First-principles data

Na2Si2O5 with an amorphous structure, reaction Na-O + HF → Na-F + H-O of one molecule with one Na-O bond, attack at Na in 5-fold O coordination, breaking a typical 2.23 Å bond to O, which has 1 Si and 3 Na nearest neighbors and bond angles of 97°, 97° and 134° with that bond
functional: r²SCAN+rVV10
remark: a learned potential made the glass; other bonds change too; the molecule falls apart with no barrier; the attacked bond doesn't fully break
ZPE-corrected minus uncorrected reaction energy (both measured from the free gas and the empty glass): 0.06 eV

bare Cu(111) facet, reaction Br* + H* → HBr (ligand's removal by adsorbed hydrogen; following HBr → Br* + H*), surface supercell of 0.88 nm²
functional: rev-vdW-DF2//r²SCAN+rVV10
remark: not checked against measurements
energy of reaction to the separated products: 1.55 eV

exchange reaction PtF6(g) + In(CH3)3(g) → Pt(CH3)F5(g) + In(CH3)2F(g)
functional: PW6B95-D3(BJ)//ωB97X-D3(BJ)
remark: not checked against measurements; a species has a lower, rearranged form; strong spin-orbit coupling is left out; a species is a high-lying triplet, not what would really form
enthalpy change of the reaction at 298 K: -227.5 kJ mol⁻¹

reaction Ru(C6H6)(tmm)* → Ru(CH2C(CH)CH2)(C6H6)* + H* on Ru(0001) precovered with 10.1 O per nm², 1.59 nm² cell, tmm: trimethylenemethane
functional: harmonic transition-state theory on optB88-vdW//rev-vdW-DF2
remark: the same calculation in rev-vdW-DF2 missed its lab check on clean surfaces' barriers; any barrier to entering the layer is left out; may be too fast, as any rise to the separated fragments isn't counted
log10 of the reactive sticking probability at 300 °C, assuming no blocking by the layer: -2.9

tantalum(IV) carbide [Fm-3m], free-standing wire, 0.62 nm across and running along [100],, 12 atoms/cell, cell formula Ta6C6
functional: DFT-r2SCAN
Fermi-level DOS per atom: 0.491 states/(eV atom)

a-SiO2 (normal density, bond-switching model), reaction Si-O + H2 → Si-H + H-O of one molecule with one Si-O bond, one bond chosen as representative, 1.6 Å long, coordination 4 O at the attacked Si and 2 Si at the leaving O, angle at that O 147°
functional: rev-vdW-DF2 on r²SCAN+rVV10 geometries
remark: not checked against measurements; the glass is a bond-switching model
pre-reactive complex energy relative to the separated reactants (free molecule and empty glass): -0.13 eV

Cl diffusion along the coherent interface of Ir(111) with Ru(0001), domain matching at 1:1 surface unit cells, 0° twist, Ru carrying strains of 0.5% and 0.5%
functional: DFT-r2SCAN
remark: this method missed its lab check; an idealized interface
E(substitutional Cl) − E(most stable Cl state there): 0.00 eV
relative energy of the substitutional Cl–vacancy pair on Ir sites, referenced to the most stable Cl state there: 0.33 eV

amorphous In-Zn oxide (In:Zn = 5:1), O atom (neighbours In at 1.99 Å (which has 4 O), In at 2.15 Å (5 O), In at 2.21 Å (5 O); 1.94 Å from the defect) at an O vacancy (charge +2; the missing O was bonded to 3 In; nearest metals In at 1.9 Å, In at 2.0 Å, In at 2.2 Å, In at 3.7 Å and In at 3.9 Å)
functional: DFT-r2SCAN
remark: not checked against measurements; a learned potential made the glass; without the cell's charged background, about 0.2 eV higher per unit of positive charge; with the core hole its sign may differ
ΔE_B(O 1s, initial state) with respect to the pristine-film O average: 0.43 eV
initial-state contribution to the O 1s binding energy shift, referenced to the same atom with no defect present: 0.74 eV

lone Cu ad-atom directly on IrO2(110), with no layer in between, adsorbed without reacting with the surface
functional: RPBE
remark: the same calculation in r2SCAN+rVV10 missed its lab check; may include a change of the surface itself; the thin slab distorts
adsorption energy relative to the isolated gas-phase atom (positive = exothermic): 2.37 eV

ZB gallium monoarsenide, vanadium at the Ga position, charge -1, spin 3/2, about C3v symmetry, nucleus: V with 4 As at 2.50 to 2.51 Å, part of the defect and with the most spin
functional: PBEsol on HSE06 geometries
remark: transition-metal guests' couplings missed their lab check; the orbital term is left out, and may be large
isotropic hyperfine constant a_iso of vanadium-51: -38.9 MHz
vanadium-51 axial hyperfine parameter b (with A∥ = a + 2b): 7.43 MHz

bare Mo(110), ordered monolayer of C6H6O (R-OH → RO* + ½ H2, R = phenyl), 4.09 molecules per nm², 2 per cell
functional: rev-vdW-DF2
remark: not checked against measurements
WF of the uncoated surface: 4.85 eV

Si(111)-(2×2) with adatoms and rest atoms, originally bare, with an adsorbed HCl density of 2.0 nm⁻², removal of one surface atom as SiCl(g), cell area 1.53 nm²
functional: RPBE//r²SCAN+rVV10
remark: not checked against measurements; a rebuilt layer, which a real surface needn't reach; an upper bound
energy cost of removal at the easiest site found, with any ligands abstracted from the surface: 4.24 eV

FE ZrO2(001) (Pca2_1) between Si-terminated NiSi2(001) plates with no voltage across them, ferroelectric: 8 cation layers, single domain, electrodes: fluorite-type NiSi2 strained to the ferroelectric, interfaces: abrupt, polarization reference: cubic fluorite
functional: PBEsol in Quantum ESPRESSO on r²SCAN+rVV10 geometries
remark: not checked against measurements; the electrode is strained by up to 5.8%; an electrode reconstructed
out-of-plane electric field E_film (negative if opposed to the polarization P): 0.1 MV/cm

surface reaction Zr(C2H4)F3* → ZrF3* + C2H4* over Al-terminated D0_23-ZrAl3(110)
functional: rev-vdW-DF2
remark: the saddle has no imaginary mode on a rigid slab
zirconium-carbon distance in the activated complex (bond being broken): 3.86 Å
net Bader charge of the adsorbate at the transition state: -2.02 e
ΔZPE‡ (forward): -0.02 eV

CHC(C)CHO_ads on iridium (100)
functional: RPBE//rev-vdW-DF2
remark: the same calculation in rev-vdW-DF2 missed its lab check
formation energy E_f with respect to gaseous CH4, H2O and H2: 6.27 eV

reaction ScCl3(g) + 7 SiHCl3(g) → ScSi(s) + 6 SiCl4(g) + 7/2 H2(g)
functional: CCSD(T) with measured sublimation enthalpies and rev-vdW-DF2's formation energy of the solid
298 K reaction enthalpy: 0.20 eV

diamond(111), with one H on each top C atom, band of the antisymmetric N-C stretch of CH3 bonded to N (mixed with the rock of CH3 bonded to N; 3 modes per cell) at the reacting site after the step C-H* + Hf(NMe2)4 → C-Hf(NMe2)3* + HNMe2, 0.9 nm² cell
functional: DFT-PBEsol
remark: the product may have lower forms
harmonic band position averaged over modes with intensities as weights: 1168 cm^-1

OH-terminated amorphous Al2O3 (7.2 OH nm⁻²), Mo atom (bonded to 4 N) of intact adsorbed Mo(NtBu)2(NMe2)2, adsorbate coverage of 0.45 per nm²
functional: r²SCAN ΔSCF on r²SCAN+rVV10 geometries
remark: not checked against measurements; one small patch, and a learned potential made the glass; the surface is metastable, as it has a lower form; at best metastable, as a reacted form is lower; a bond of the surface opens; less sure for a transition metal in a compound
core-level Mo 3d5/2 binding-energy shift (relative to Mo bonded to 4 N in gaseous Mo(NtBu)2(NMe2)2): 0.69 eV
initial-state part of the Mo 3d5/2 shift (relative to Mo bonded to 4 N in gaseous Mo(NtBu)2(NMe2)2): 1.37 eV
final-state (screening) part of the Mo 3d5/2 shift (relative to Mo bonded to 4 N in gaseous Mo(NtBu)2(NMe2)2): -0.68 eV

gaseous SiBr2, name: dibromosilylene
functional: G0W0@ωB97X-D3(BJ)//ωB97X-D3(BJ)
binding energy of occupied level 7, counted from the highest, with levels of like energy grouped: 16.5 eV

aqueous [Ru(C2H3O2)2(OH)(H2O)3] complex, octahedral, doublet, ligand bound by 2 carboxyl O; ligand, in any protonation state: acetate
functional: B3LYP-D4/C-PCM with 12 explicit outer waters
average bond distance between Ru and the carboxyl O of the ligand: 2.066 Å
average Ru–O(hydroxide) bond length: 1.967 Å
average ruthenium–water bond length: 2.084 Å
number of H-bonds donated by the solute to the outer waters: 5
total number of HBs accepted from the outer solvating waters: 8

short-circuited IrO2(100)/Pca2_1-ZrO2(001)/IrO2(100) heterostructure with each electrode terminated by its O plane, 8 cation planes thick, rutile IrO2 strained to fit the film, single domain, polarization counted from cubic fluorite, polarized from bottom to top, with one O moved from the film's outermost layer into the electrode at the top interface, one per 80 Å², neutral cell
functional: LDA on r²SCAN+rVV10 geometries
remark: the same calculation in r2SCAN+rVV10 missed its lab check; an electrode reconstructed; the film didn't stay uniform, so its phase and any polarization are only the starting ones
reaction energy for oxygen transfer from the film into the electrode: 5.65 eV

beta-trisilicon tetranitride, Re at the Si position (Re_Si), charge +2, spin 1/2, about Cs symmetry, nucleus: Si with 4 N at 1.70 to 1.80 Å, 3.09 Å from the atom with the most spin, mean of 2 alike
functional: r²SCAN on HSE06 geometries
atomic spin population (Voronoi partitioning): 0.010 electrons

AlI3 on Al-terminated NiAl(100)
functional: rev-vdW-DF2
remark: some starts fell apart, so it may be short-lived
zero-point energy change on adsorption (ΔZPE): -0.01 eV
q_ads (Bader): -1.61 e
change in work function due to adsorption of one adsorbate per 1.0 nm²: -0.01 eV
highest unscaled harmonic adsorbate frequency ω_max: 262 cm^-1

hafnium dioxide [Pca21], Ta at the Hf position adjacent to Si at the Hf position (Ta_Hf–Si_Hf), charge -2, spin 1/2, about C1 symmetry, nucleus: Hf with 7 O at 2.05 to 2.30 Å, 3.47 Å from the atom with the most spin
functional: r²SCAN on HSE06 geometries
remark: the electron may be partly the host's own
atomic spin population (Voronoi partitioning): 0.003 electrons